First-principles data

| crystal | system | functional | remark | result |
|---|---|---|---|---|
| α-cristobalite SiO2(101) (4.9 F/nm²) with 0.6 HF/nm² added | recoil ejection of OH from the surface, whole OH group kicked along the outward surface normal, 1 O–Si bond to the surface, group's O atom 0.61 Å below the topmost atom, 1.63 nm² cell, 0 K | r²SCAN+rVV10 on r²SCAN geometries | not checked against measurements | single-point removal energy of neutral OH with no geometry optimization 6.05 eV |
| Ge-I | substitutional sodium dopant, BTE-RTA, T = 300 K, n_def = 1 × 10^20 cm^-3, charge q = -3, Na relaxed into a vacancy–Na_i-like complex, phonon–electron scattering omitted | HSE06 (partly with r²SCAN force constants) + T-matrix and Boltzmann transport | the same calculation in r2SCAN missed its lab check on dopants that give free carriers; from a small supercell, whose images affect the defect strongly; rough, as an atom is too loosely held to be harmonic | phonon frequency at 50% thermal conductivity accumulation 0.85 THz; phonon mean free path at 50% cumulative thermal conductivity 1100 nm |
| the transition state of the gas-phase ligand exchange Ni(acac)2 + SiCl4 → Ni(acac)Cl + SiCl3OC(CH3)(CHC(CH3)(O)) | triplet path, step 1 of 2; acac: acetylacetonate | ωB97X-D3(BJ) | - | Si–O distance (bond formed in the reaction) 2.25 Å; bond order (Mayer) of the Si–O bond formed on going from reactants to products 0.29 |
| m-O2Zr | defect pair of a substitutional niobium impurity at the zirconium site and a substitutional calcium impurity at the zirconium site, minimum-energy configuration at every charge state | DFT (r2SCAN) | the pair may not be bound; the supercell may bias an open shell's anisotropy; not checked against measurements | dE_f/dε_∥ ((001) biaxial strain, tension positive, charge state -3, E_F = E_VBM) -237 meV/%; dE^f/dε under [100] uniaxial tension, charge state -3, E_F = E_V -169 meV/% |
| 2H-AlN | defect pair of a nitrogen vacancy and a substitutional scandium impurity at the aluminum site, charge -1, spin 1, about Cs symmetry, nucleus: Al with 3 N at 1.92 to 1.94 Å, 2.87 Å from the atom with the most spin, mean of 2 alike | PBEsol on HSE06 geometries | - | ²⁷Al quadrupolar coupling constant -2.87 MHz; local spin population from Voronoi analysis 0.234 electrons |
| a-GeS2 | one CO2 molecule, deepest energy well in a single cell, centered 2.67 Å from the closest atom of the undisturbed matrix, with a closest contact of 2.52 Å between O and Ge | PBE0-D3(BJ) on r²SCAN+rVV10 geometries | not checked against measurements; a learned potential made the glass | binding energy of the dissolved species in the host (free gas as zero, negative if bound) -0.41 eV |
| atomic H on RuAl(100), Al termination, precovered by 16.1 H per nm² | supercell area of 1.61 nm² | optB88-vdW//rev-vdW-DF2 | the same calculation in rev-vdW-DF2 missed its lab check on clean surfaces; the layer rearranges into a higher form than its reference, and a lower one may exist | formation energy E_f with respect to gaseous H2 -0.31 eV |
| reaction Ta(N(CH3)2)5(NH)* → Ta(HN(CH3)2)(N(CH3)2)4N* on N-terminated ε-TaN(10-11) | - | harmonic transition-state theory on RPBE//rev-vdW-DF2 | only an estimate, as no saddle converged | decadic logarithm of the forward rate coefficient in s⁻¹ at 200 °C 5.5; decadic logarithm of the forward rate coefficient in s⁻¹ at 300 °C 7.0; decadic logarithm of the forward rate coefficient in s⁻¹ at 400 °C 8.1; log10(k_rev/s⁻¹) at 300 °C 2.8 |